compound & symmetry & system & functional & remark & result \\
\hline
MgAgBi & - & film with its surfaces parallel to the (110) planes, ca. 12 Å thick, outermost silver exchanged for copper & DFT (PBEsol) & - & DOS within ~0.2 eV of E$_{F}$ 0.169 states/eV per atom \\
MoCr & Cmmm & - & hybrid DFT (HSE06) & - & DOS within ~0.2 eV of E$_{F}$ 0.451 states/eV per atom; average Fermi velocity 8.333 10⁵ m/s \\
Ba2MgAu & - & (110) film, about 8 Å thick (on the ordered crystal's own axes) & hybrid DFT (HSE06) & - & DOS within ~0.2 eV of E$_{F}$ 0.950 states/eV per atom \\
Sc$_{2}$IrCo & Fm-3m & - & DFT (LDA) & - & DOS within ~0.2 eV of E$_{F}$ 0.424 states/eV per atom; average Fermi velocity 3.909 10⁵ m/s; spin polarization around the Fermi energy 14.25 %; largest on-site spin moment 0.201 μ_B \\
Ca$_{2}$Pd$_{2}$Au$_{3}$ (001) surface & C2/m & thickness t = 6.4 Å & r²SCAN+SOC & - & DOS within ~0.2 eV of E$_{F}$ 0.414 states/eV per atom \\
hexagonal tantalum heminitride (11-20) surface & P-31m & thickness t = 10.5 Å & hybrid DFT (HSE06) & - & DOS within ~0.2 eV of E$_{F}$ 0.407 states/eV per atom \\
PtAu$_{3}$In$_{2}$ (100) surface & C2/m & thickness t = 12.7 Å & hybrid DFT (HSE06) & - & DOS within ~0.2 eV of E$_{F}$ 0.229 states/eV per atom \\
Sc$_{2}$RhPd (110) surface & P4/mmm & thickness t = 11.3 Å & DFT (r2SCAN) & - & DOS within ~0.2 eV of E$_{F}$ 0.602 states/eV per atom \\
YRh$_{2}$Zn$_{2}$ & P4/mbm & - & hybrid DFT (HSE06) & - & DOS within ~0.2 eV of E$_{F}$ 0.238 states/eV per atom \\
Pd$_{3}$Au$_{8}$ (001) surface & C2/m & thickness t = 9.9 Å & DFT (r2SCAN) & - & DOS within ~0.2 eV of E$_{F}$ 0.301 states/eV per atom \\
WRu3CoSi5 & P4mm & (110) surface, 4.1 Å film & DFT (r2SCAN) & - & DOS within ~0.2 eV of E$_{F}$ 0.605 states/eV per atom \\
Ru2Ni2Cu3 & R3m & - & DFT (PBEsol) & - & DOS within ~0.2 eV of E$_{F}$ 1.022 states/eV per atom \\
PdCu$_{3}$Ga$_{3}$ (0001) surface & P6$_{3}$/m & thickness t = 4.2 Å & DFT (PBEsol) & - & DOS within ~0.2 eV of E$_{F}$ 0.422 states/eV per atom \\
Nb5Mo4 & P-3m1 & (0001) surface, 8.3 Å film & r²SCAN+SOC & - & DOS within ~0.2 eV of E$_{F}$ 0.797 states/eV per atom \\
Zr2O & Pnnm & - & DFT (LDA) & - & DOS within ~0.2 eV of E$_{F}$ 0.492 states/eV per atom \\
HfNb$_{2}$CN$_{2}$ & I4mm & - & DFT (r2SCAN) & - & DOS within ~0.2 eV of E$_{F}$ 0.284 states/eV per atom \\
Cr$_{3}$N$_{2}$ & - & film with its surfaces parallel to the (0001) planes, ~7 Å thick & HSE03 & - & DOS within ~0.2 eV of E$_{F}$ 0.656 states/eV per atom \\
Ca2Pd3 & Cmce & (110) surface, 9.4 Å film & DFT (r2SCAN) & - & DOS within ~0.2 eV of E$_{F}$ 0.395 states/eV per atom \\
V3Ru2Fe2 & - & (0001) film, about 12 Å thick (on the ordered crystal's own axes), with Cu for the outermost Fe & DFT (PBEsol) & - & DOS within ~0.2 eV of E$_{F}$ 1.058 states/eV per atom; spin polarization around the Fermi energy -2.76 %; largest on-site spin moment 1.823 μ_B \\
Hf2PdCu2 & P4/mbm & (100) surface, 3.4 Å film & hybrid DFT (HSE06) & doubtful & DOS within ~0.2 eV of E$_{F}$ 0.677 states/eV per atom \\
La$_{5}$Ag$_{3}$ (110) surface & P4/mmm & thickness t = 5.3 Å & DFT (r2SCAN) & - & DOS within ~0.2 eV of E$_{F}$ 1.340 states/eV per atom \\
NbSi2C3 & Imm2 & (100) surface, 9.4 Å film & hybrid DFT (HSE06) & - & DOS within ~0.2 eV of E$_{F}$ 0.214 states/eV per atom \\
SrAgVTe3 & P21/m & (010) surface, 6.3 Å film & DFT (PBEsol) & - & DOS within ~0.2 eV of E$_{F}$ 0.430 states/eV per atom; spin polarization around the Fermi energy 40.30 %; largest on-site spin moment 1.776 μ_B \\
NbNi & P4/mmm & (110) surface, 13.4 Å film & DFT (PBEsol) & - & DOS within ~0.2 eV of E$_{F}$ 0.999 states/eV per atom \\